Calculated properties

1. Rb2HgO2(001) covered by InGaO3(0001), fit 2: r2SCAN+rVV10 with HSE06 band edges VBM of the film relative to the substrate -2.89 eV, CBM of the film relative to the substrate -2.99 eV
2. P21 HfZrO4(001) [ferroelectric hafnia (100)] on R-3m BaTiF6(10-10): r2SCAN+rVV10 with HSE06 band edges VBM of the film relative to the substrate 2.66 eV, CBM of the film relative to the substrate 1.75 eV
3. CaNb2O6(100) covered by LaYO3(110): r2SCAN+rVV10 with HSE06 band edges VBM of the film relative to the substrate 0.332 eV, CBM of the film relative to the substrate 1.40 eV
4. YScO3(110) covered by Nb2O5(100): r2SCAN+rVV10 with HSE06 band edges VBM of the film relative to the substrate -0.847 eV, CBM of the film relative to the substrate -3.04 eV
5. MgAl2O4(100) covered by ZnIn2Se4(100): r2SCAN+rVV10 with HSE06 band edges VBM of the film relative to the substrate 2.73 eV, CBM of the film relative to the substrate -2.72 eV
6. rhombohedral BaTiO3(11-20) covered by Ag2SeO4(011): r2SCAN+rVV10 with HSE06 band edges VBM of the film relative to the substrate -0.239 eV, CBM of the film relative to the substrate -1.87 eV
7. R-3m B6P(10-11) on F-43m TiPtGe(110): r2SCAN+rVV10 with HSE06 band edges VBM of the film relative to the substrate -1.35 eV, CBM of the film relative to the substrate 0.344 eV
8. Imm2 SrSi6N8(010) on P21 HfZrO4(001) [ferroelectric hafnia (100)]: r2SCAN+rVV10 with HSE06 band edges VBM of the film relative to the substrate 2.52 eV, CBM of the film relative to the substrate 1.25 eV